Computed values

CsCN3O6 (space group P21/c)
functional: r2SCAN meta-GGA
occupation n_5p per Cs atom: 6.0
centre of gravity of the occupied Cs 5p states with respect to the top of the valence band: -5.77 eV
occupation n_2p per C atom: 1.9
centre of gravity of the occupied C 2p states with respect to the top of the valence band: -2.59 eV
occupation n_2p per N atom: 1.8
centre of gravity of the occupied N 2p states with respect to the top of the valence band: -7.55 eV